DFT results

Q: What does RPBE give for a coherently strained V film on bare cubic TaN(100) (remark: the same calculation in r2SCAN+rVV10 missed its lab check on wetting; includes a change of the substrate itself; a soft, vacancy-free slab, unlike the real crystal)?
A: The energy change per atom on transferring metal from its unstrained bulk to monolayer 3 is -0.14 eV.